DFT results

Within scalar-relativistic r2SCAN, a pair of neutral Fe and Cu atoms in vacuum (lowest electronic state identified) is found to have a ΔE from the lowest to the next-lowest electronic configuration found at R = 0.7 Å of 0.62 eV, a ΔE from the lowest to the next-lowest electronic configuration found at R = 0.8 Å of 0.81 eV, a ΔE from the lowest to the next-lowest electronic configuration found at R = 0.9 Å of 0.69 eV, a ΔE from the lowest to the next-lowest electronic configuration found at R = 1 Å of 0.45 eV, a ΔE from the lowest to the next-lowest electronic configuration found at R = 1.1 Å of 0.37 eV and a ΔE from the lowest to the next-lowest electronic configuration found at R = 1.2 Å of 0.12 eV.